Calculated properties

Formula & Case & Method & Remark & Result \\
\hline
bare tungsten(110) & reaction MoO2(acac)2 → C10H13MoO6* + H* (by C-H scission; MoO2(acac)2 = bis(acetylacetonato)dioxomolybdenum) at a full inhibitor layer of aniline (bound by aniline → C6H6N* + ½ H2; 2.7 per nm²), less one molecule per cell,, 1.48 nm² cell, gas at 10 Pa & transition-state theory on rev-vdW-DF2//r²SCAN+rVV10 & not checked against measurements; with estimated vibrations & activation energy for reaction out of the adsorbed state from the Arrhenius equation at 250 °C 0.91 eV; log10 of the rate constant from the adsorbed state in s⁻¹ at 250 °C 4.3; decadic logarithm of the reverse reaction rate constant, k in s⁻¹, at 250 °C 6.6; log10 of the reaction probability at 250 °C 0.0 \\
bare amorphous Al2O3 & reaction Ru(tmm)(CO)3 → Ru(tmm)(CO)2* + CO (Ru(tmm)(CO)3 = tricarbonyl(trimethylenemethane)ruthenium) at a full inhibitor layer of aniline (bound by aniline → C6H6N* + H*; 2.7 per nm²), less one molecule per cell,, 1.11 nm² cell & HSE06-D3(BJ)//r²SCAN+rVV10 & not checked against measurements; one patch of a glass that a learned potential made & reaction energy to the adsorbed products, relative to the separated reactants 0.84 eV; reaction energy from the separated reactants to the separated products 0.57 eV \\
bare ruthenium(0001) & reaction C4H11OSi* → CH2* + C3H9OSi* at a full inhibitor layer of methoxytrimethylsilane (bound by SiMe3(OMe) → SiC4H11O* + ½ H2; 2.5 per nm²), 1.57 nm² cell & transition-state theory on r²SCAN+rVV10 & this method missed its lab check on layers' densities and losses; an unconfirmed saddle; some of the layer's molecules broke further as it was packed; the products may lie far above their lowest places; with estimated vibrations & decadic logarithm of the reverse reaction rate constant, k in s⁻¹, at 250 °C 5.2 \\
amorphous HfO$_{2}$ surface with an OH density of 6.7 nm⁻² & trimethylindium adsorbed on a full inhibitor layer of (dimethylamino)trimethylsilane (bound by SiMe3(NMe2) + H* → SiC3H9* + C2H7N; 2.5 per nm²), 1.19 nm² cell & r²SCAN+rVV10 & not checked against measurements; one patch of a glass that a learned potential made & molecular E$_{ads}$, negative for exothermic adsorption -0.76 eV \\
clean TiN(100) & trihydrido(trimethylamine)aluminium adsorbed on a full inhibitor layer of butanethiol (bound by BuSH → C4H9S* + ½ H2; 5.6 per nm²), less one molecule per cell,, 1.78 nm² cell & transition-state theory on optB88-vdW//r²SCAN+rVV10 & not checked against measurements; its electronic state is in doubt; the adsorbed precursor has a lower state, perhaps behind a barrier; the reference layer relaxed to a lower form; with estimated vibrations & log10 of the molecular desorption rate constant in s⁻¹ at 150 °C 11.6; log10 of the molecular desorption rate constant in s⁻¹ at 250 °C 12.6 \\
bare copper(111) & reaction HfCl4 → HfCl3* + Cl* at a full inhibitor layer of CF3C2H4SH (bound by CF3C2H4SH → C3H4SF3* + ½ H2; 6.1 per nm²), 1.48 nm² cell & r²SCAN+rVV10 & not checked against measurements; a surface atom is drawn up, over an unknown barrier & reaction energy to the adsorbed products, relative to the separated reactants 2.68 eV \\
β-Si3N4(0001) with 6.0 OH and 6.0 NH per nm², carrying the product of Ru(chd)(CO)3 → Ru(chd)(CO)2* + CO & reaction Ru(chd)(CO)2* + H2 → Ru(chd)(CO)(H2)* + CO, 1.50 nm² cell & ωB97M-V//r²SCAN+rVV10 & not checked against measurements; the reference surface relaxed to a lower form; the slab has a lower form & activation energy from the adsorbed state 1.37 eV; E$_{TS}$ − E(separated reactants) 1.28 eV; highest energy barrier from a minimum lying on the path itself 1.64 eV; reaction energy to the adsorbed products, relative to the separated reactants 0.81 eV; reaction energy from the separated reactants to the separated products 0.94 eV; by-product desorption energy 0.13 eV \\
pristine C54-TiSi$_{2}$(001) & H2O adsorbed on a full inhibitor layer of 3-hexyne (bound by hexyne → C6H9* + H*; 2.6 per nm²), 1.57 nm² cell, gas at 10 Pa & transition-state theory on optB88-vdW//r²SCAN+rVV10 & r2SCAN+rVV10 missed its lab check on layers' densities and losses; the slab has a lower form & base-10 logarithm of the equilibrium fractional coverage of the intact adsorbate at 250 °C, without reactions -9.6 \\
bare Rh(111) & MoF6 adsorbed, 0.99 nm² cell, gas at 10 Pa & transition-state theory on rev-vdW-DF2//r²SCAN+rVV10 & this method missed its lab check on desorption; its electronic state is in doubt; r2SCAN+rVV10's magnetism here may be an artefact & base-10 logarithm of the equilibrium fractional coverage of the intact adsorbate at 250 °C, without reactions -3.7 \\
methylated a-SiO$_{2}$ (SiOCH model) with 2.8 Si-CH$_{3}$ and 1.4 OH per nm² & reaction O-[C3H9Si]* + Ni(dmap)2 → O-Ni(dmap)* + [C3H9Si]dmap (Ni(dmap)2 = bis(1-dimethylamino-2-propoxo)nickel) at a full inhibitor layer of (dimethylamino)trimethylsilane (bound by SiMe3(NMe2) + H* → SiC3H9* + C2H7N; 0.7 per nm²), 1.45 nm² cell & ωB97M-V//r²SCAN+rVV10 & not checked against measurements; one patch of a glass that a learned potential made; the slab may have a lower form & reaction energy to the adsorbed products, relative to the separated reactants -0.18 eV \\
H/Ge(100)-(2×1) at one H per dimer atom & reaction Ge-H* + HfCl4 → Ge-HfCl3* + HCl, 1.28 nm² cell, gas at 10 Pa & transition-state theory on rev-vdW-DF2//r²SCAN+rVV10 & this method missed its lab check on sticking probabilities; with estimated vibrations & log10 of the rate constant from the adsorbed state in s⁻¹ at 250 °C -0.1 \\
Ru(0001) surface covered by disordered RuO$_{2}$ with 3.8 OH/nm² (Ru native-oxide model) & bis(tert-butylimido)bis(dimethylamido)molybdenum adsorbed, 1.57 nm² cell & r²SCAN+rVV10 & includes a change of the surface's moments; one patch of a glass that a learned potential made & change in surface dipole moment per simulation cell upon adsorption (positive when its positive end faces outward) 1.36 e Å; adsorbate-induced work function shift -1.56 eV; zero-point correction to the adsorption energy, ΔE$_{ZPE}$ 0.14 eV; adsorption entropy from harmonic vibrational frequencies at 250 °C and 1 bar -306 J/(mol K) \\
hydroxylated rutile SnO$_{2}$(110) surface, terminal OH density 4.7 nm⁻² and bridging OH density 4.7 nm⁻² & HfCl4 adsorbed on a full inhibitor layer of (dimethylamino)trimethylsilane (bound by SiMe3(NMe2) + H* → SiC3H9* + C2H7N; 2.3 per nm²), 1.29 nm² cell & HSE06-D3(BJ)//r²SCAN+rVV10 & not checked against measurements; sensitive to the slab's thickness & molecular E$_{ads}$, negative for exothermic adsorption -0.42 eV \\
Cu2O(100) with 5.6 bridging OH per nm² (a model of copper's native oxide), carrying the product of O-H* + CoCp2 → O-Co(C5H5)* + CpH & reaction Co(C5H5)* + H2 → CoH* + CpH, 1.43 nm² cell, gas at 10 Pa & transition-state theory on r²SCAN+rVV10 & not checked against measurements; a bond of the adsorbed molecule is much longer than in the gas; a spin crossing wasn't calculated; its electronic state is in doubt; the precursor's own reaction is doubtful & log10(r$_{net}$ / s⁻¹) per site at 150 °C, competing reactions neglected -12.9; log10(r$_{net}$ / s⁻¹) per site at 250 °C, competing reactions neglected -9.1; log10(r$_{net}$ / s⁻¹) per site at 350 °C, competing reactions neglected -6.6; log10(r$_{net}$ / s⁻¹) per site at 450 °C, competing reactions neglected -4.8 \\
Si$_{0.5}$Ge$_{0.5}$(100)-(2×1) slab with one H adsorbed on each atom of the surface dimers & reaction Si3H8 → SiH(SiH3)2* + H* (opening one of the surface's Si-Ge bonds), 1.22 nm² cell, gas at 10 Pa & transition-state theory on HSE06-D3(BJ)//r²SCAN+rVV10 & r2SCAN+rVV10 missed its lab check on sticking probabilities; one random arrangement of the alloy; with estimated vibrations & log10(r$_{net}$ / s⁻¹) per site at 150 °C, competing reactions neglected -17.1; log10(r$_{net}$ / s⁻¹) per site at 250 °C, competing reactions neglected -13.7; log10(r$_{net}$ / s⁻¹) per site at 350 °C, competing reactions neglected -11.4; log10(r$_{net}$ / s⁻¹) per site at 450 °C, competing reactions neglected -9.8 \\
amorphous InGaZnO$_{4}$ surface with an OH density of 6.9 nm⁻² & reaction O-H* + Hf(MeCp)2Me(OMe) → O-Hf(MeCp)2Me* + MeOH (Hf(MeCp)2Me(OMe) = methoxo(methyl)bis(methylcyclopentadienyl)hafnium), 1.16 nm² cell, gas at 10 Pa & transition-state theory on rev-vdW-DF2//r²SCAN+rVV10 & this method missed its lab check on sticking probabilities; one patch of a glass that a learned potential made; the slab has a lower form; with estimated vibrations & log10(r$_{net}$ / s⁻¹) per site at 150 °C, competing reactions neglected 4.1; log10(r$_{net}$ / s⁻¹) per site at 250 °C, competing reactions neglected 3.4; log10(r$_{net}$ / s⁻¹) per site at 350 °C, competing reactions neglected 2.2; log10(r$_{net}$ / s⁻¹) per site at 450 °C, competing reactions neglected 1.3 \\
pristine cubic TaN(100), distorted & reaction [C4H9O3P]H* + MoCl5 → [C4H9O3P]MoCl4* + HCl at a full inhibitor layer of butylphosphonic acid (bound by BuPO3H2 → PC4H10O3* + ½ H2; 5.2 per nm²), less one molecule per cell,, 1.54 nm² cell, gas at 10 Pa & transition-state theory on r²SCAN+rVV10 & not checked against measurements; a structure isn't fully relaxed; an upper limit; each molecule is taken to wait as the bound ion; from a constrained structure, not a true saddle; the adsorbed precursor is ionized, so this holds only at about one per cell; the ideal slab's distortion is peculiar to this cell; the reference layer relaxed to a lower form; the true top may be higher; with estimated vibrations & log10 of the attempt frequency for reaction from the adsorbed state in s⁻¹ at 400 °C 10.4; log10 of the rate constant from the adsorbed state in s⁻¹ at 400 °C -7.3 \\
ZnO(0001) (wurtzite, hydroxylated, bridging OH 5.6/nm²) & reaction HfCl4 → HfCl3* + Cl* at a full inhibitor layer of (dimethylamino)trimethylsilane (bound by SiMe3(NMe2) + H* → SiC3H9* + C2H7N; 2.8 per nm²), 1.44 nm² cell, gas at 10 Pa & transition-state theory on optB88-vdW//r²SCAN+rVV10 & not checked against measurements; the polar slab has an unscreened field; with estimated vibrations & log10 of the rate constant from the adsorbed state in s⁻¹ at 250 °C -0.2 \\
a-MoO$_{3}$ with 4.1 OH/nm² (Mo native oxide model) & reaction C6H11* + H2O → C6H12O + H* at a full inhibitor layer of 3-hexyne (bound by hexyne + H* → C6H11*; 2.7 per nm²), 1.46 nm² cell, gas at 10 Pa & transition-state theory on optB88-vdW//r²SCAN+rVV10 & r2SCAN+rVV10 missed its lab check on layers' densities and losses; a higher saddle may lie on the way; an unconfirmed saddle; one patch of a glass that a learned potential made; with estimated vibrations & log10 of the rate constant from the adsorbed state in s⁻¹ at 250 °C -3.5 \\
Si(100)-2×1 fully covered by H–Si–Si–NH$_{2}$ dimers with the same orientation along the row & reaction N-H* + MoCl5 → N-MoCl4* + HCl, 1.18 nm² cell & rev-vdW-DF2//r²SCAN+rVV10 & not checked against measurements; other bonds change too; the adsorbed by-product has given its proton to another atom & reaction energy to the adsorbed products, relative to the separated reactants -1.23 eV; by-product desorption energy 0.70 eV \\
O-precovered Mo(110) (θ = 0.5 ML, threefold hollows, 2×1 structure) & reaction Hf(NEtMe)4 → Hf(NEtMe)3* + NEtMe* (Hf(NEtMe)4 = tetrakis(ethylmethylamido)hafnium), 1.12 nm² cell, gas at 10 Pa & transition-state theory on r²SCAN+rVV10 & this method missed its lab check on sticking probabilities; a lower path may exist; crowded by its periodic images & log10 of the attempt frequency for reaction from the adsorbed state in s⁻¹ at 250 °C 12.0; log10 of the rate constant from the adsorbed state in s⁻¹ at 250 °C 10.2 \\
amorphous TiO2 with 4.1 OH per nm² & reaction O-[C3H9Si]* + TiCl4 → O-TiCl3* + [C3H9Si]Cl at a full inhibitor layer of (dimethylamino)trimethylsilane (bound by SiMe3(NMe2) + H* → SiC3H9* + C2H7N; 3.4 per nm²), 1.46 nm² cell, gas at 10 Pa & transition-state theory on r²SCAN+rVV10 & not checked against measurements; one patch of a glass that a learned potential made; with estimated vibrations & log10(r$_{net}$ / s⁻¹) per site at 150 °C, competing reactions neglected -6.0; log10(r$_{net}$ / s⁻¹) per site at 250 °C, competing reactions neglected -5.1; log10(r$_{net}$ / s⁻¹) per site at 350 °C, competing reactions neglected -4.4 \\
4H-SiC(0001) surface with each outermost Si atom capped by a single H & reaction Si-H* + Ru(tmm)(CO)3 → Si-Ru(CO)3(tmm·H)* (Ru(tmm)(CO)3 = tricarbonyl(trimethylenemethane)ruthenium), 0.98 nm² cell & optB88-vdW//r²SCAN+rVV10 & not checked against measurements; on the hexagonally stacked one of this polytype's two terraces & reaction energy to the adsorbed products, relative to the separated reactants -0.11 eV \\
hydroxylated m-ZrO$_{2}$($\bar{1}$11) with 4.5 bridging OH/nm² & reaction Si(nPr)(OMe)3 → Si(nPr)(OMe)2* + OMe* (with one of the surface's OH pulled off it and onto the Si; Si(nPr)(OMe)3 = trimethoxy(propyl)silane), 1.33 nm² cell, gas at 10 Pa & transition-state theory on optB88-vdW//r²SCAN+rVV10 & r2SCAN+rVV10 missed its lab check on sticking probabilities; a higher saddle may lie on the way; includes a rearrangement of the surface; with estimated vibrations & log10 of the rate constant from the adsorbed state in s⁻¹ at 250 °C 6.8 \\
(0001) surface of wurtzite CoO bearing 5.7 bridging OH groups per square nanometre, representing cobalt native oxide & HfCl4 adsorbed on a full inhibitor layer of (dimethylamino)trimethylsilane (bound by SiMe3(NMe2) + H* → SiC3H9* + C2H7N; 2.8 per nm²), less one molecule per cell,, 1.40 nm² cell & HSE06-D3(BJ)//r²SCAN+rVV10 & not checked against measurements & molecular E$_{ads}$, negative for exothermic adsorption -3.59 eV \\